DFT results

cubic intermetallic Na2Rh (space group Fm-3m), 2 GPa / GGA-PBEsol / DOS within ~0.2 eV of E_F 1.817 states/eV per atom / avg. Fermi velocity v_F 1.380 10⁵ m/s / maximum atom-resolved spin moment 0.000 μ_B / degree of spin polarisation around E_F -50.86 %
hexagonal vanadium(IV) sulfide (VS2) (space group P63mc) / r2SCAN+D3(BJ) / DOS within ~0.2 eV of E_F 0.359 states/eV per atom / degree of spin polarisation around E_F 63.82 % / maximum atom-resolved spin moment 1.100 μ_B
orthorhombic intermetallic Mo4Pt3Ir (space group Cmm2) / GGA-PBEsol / DOS within ~0.2 eV of E_F 0.571 states/eV per atom / polycrystalline shear modulus in the Voigt-Reuss-Hill approximation 177.8 GPa / VRH-averaged elastic modulus E 448.8 GPa / Hill-averaged Poisson ratio 0.262 / polycrystalline longitudinal sound velocity 5.815 km/s / S-wave velocity of the polycrystalline material 3.300 km/s
rhombohedral indium gold antimonide (InAu2Sb) (space group R-3m), uniaxial ε_[1-100] = +2.4%, ε_⊥ = 0 / mBEEF / DOS within ~0.2 eV of E_F 0.435 states/eV per atom / avg. Fermi velocity v_F 11.08 10⁵ m/s / E(ε) − E(0) 4.343 meV atom⁻¹ / stress along the uniaxial loading direction (positive for tension) 2.706 GPa
tetragonal scandium zirconium titanium phosphide (ScZrTi2P2) (space group I4mm) / DFT-LDA / DOS within ~0.2 eV of E_F 0.684 states/eV per atom
rhombohedral intermetallic Y2Rh3Cu (space group R-3m) / GGA-PBEsol / DOS within ~0.2 eV of E_F 0.747 states/eV per atom / polycrystalline shear modulus in the Voigt-Reuss-Hill approximation 54.07 GPa / VRH-averaged elastic modulus E 145.3 GPa / elastic constant C11 243.7 GPa / elastic constant C12 115.2 GPa / elastic constant C13 106.8 GPa
tetragonal intermetallic V3Cu2 (space group I4/mmm), 3 GPa / HSE06 hybrid DFT / DOS within ~0.2 eV of E_F 0.510 states/eV per atom
La4Zr (space group R-3m), at 2 GPa / r2SCAN meta-GGA / DOS within ~0.2 eV of E_F 1.369 states/eV per atom
rhombohedral zirconium antimonide (Zr3Sb2) (space group R-3m) / GGA-PBEsol / DOS within ~0.2 eV of E_F 0.897 states/eV per atom
cubic calcium indium fluoride (CaInF6) (space group Fm-3m) / r2SCAN meta-GGA / DOS within ~0.2 eV of E_F 1.757 states/eV per atom
cubic tin indium oxide (Sn3InO) (space group Pm-3m), +1% equibiaxial strain in (001) / GGA-PBEsol / DOS within ~0.2 eV of E_F 0.393 states/eV per atom / E(ε) − E(0) 1.595 meV atom⁻¹ / mean in-plane normal stress in the tension-positive convention 1.146 GPa
L12 PtCu3, +2.4% equibiaxial strain in (001) / r2SCAN-L / DOS within ~0.2 eV of E_F 0.439 states/eV per atom / avg. Fermi velocity v_F 6.009 10⁵ m/s / E(ε) − E(0) 5.925 meV atom⁻¹ / mean in-plane normal stress in the tension-positive convention 2.787 GPa
rhombohedral zinc indium tin selenide (Zn3InSnSe2) (space group R-3m) / SG4 / DOS within ~0.2 eV of E_F 0.208 states/eV per atom
cubic intermetallic RuPdGaAl (space group F-43m) / OFR2 / DOS within ~0.2 eV of E_F 0.379 states/eV per atom / avg. Fermi velocity v_F 4.724 10⁵ m/s
Hf5Ag (space group P4/mmm) / DFT-LDA / DOS within ~0.2 eV of E_F 1.000 states/eV per atom
hexagonal aluminium antimonide (AlSb) (space group P63/mmc) / LAK / DOS within ~0.2 eV of E_F 0.328 states/eV per atom / avg. Fermi velocity v_F 8.762 10⁵ m/s
cubic lanthanum aluminum oxide (La6Al2O) (space group Fm-3m), +1.5% uniaxial deformation along [110] / HISS / DOS within ~0.2 eV of E_F 0.707 states/eV per atom / E(ε) − E(0) 1.368 meV atom⁻¹ / stress along the uniaxial loading direction (positive for tension) 1.000 GPa
cubic intermetallic Mg2AuCu (space group Fm-3m) / HSE06 hybrid DFT / DOS within ~0.2 eV of E_F 0.237 states/eV per atom / avg. Fermi velocity v_F 14.08 10⁵ m/s
purple plague (gold dialuminide), +1.2% equibiaxial strain in (001) / HSE06 hybrid DFT / DOS within ~0.2 eV of E_F 0.265 states/eV per atom / avg. Fermi velocity v_F 12.33 10⁵ m/s / E(ε) − E(0) 1.209 meV atom⁻¹ / mean in-plane normal stress in the tension-positive convention 1.165 GPa
WPtCd (space group P4/nmm), +1.5% biaxial strain in the (001) plane / SG4 / DOS within ~0.2 eV of E_F 0.497 states/eV per atom / E(ε) − E(0) 8.847 meV atom⁻¹ / mean in-plane normal stress in the tension-positive convention 5.288 GPa
trigonal gold tin antimonide (AuSnSb) (space group P3m1), 6 GPa / GGA-PBEsol / DOS within ~0.2 eV of E_F 0.405 states/eV per atom / avg. Fermi velocity v_F 11.80 10⁵ m/s
orthorhombic intermetallic V6Pd2CuAu (space group Amm2), -3% uniaxial deformation along [001] / optB86b-vdW / DOS within ~0.2 eV of E_F 0.881 states/eV per atom
tetragonal europium cobalt phosphide (EuCo2P2) (space group I4/mmm) / PBEsol+SOC / DOS within ~0.2 eV of E_F 1.190 states/eV per atom / maximum atom-resolved spin moment 6.349 μ_B / max. abs. orbital moment on a single atom 0.454 μ_B
tetragonal titanium niobium silicide (Ti2NbSi2) (space group P4/mbm), -1.5% uniaxial deformation along [110] / OFR2 / DOS within ~0.2 eV of E_F 0.469 states/eV per atom / E(ε) − E(0) 3.223 meV atom⁻¹ / stress along the uniaxial loading direction (positive for tension) -4.303 GPa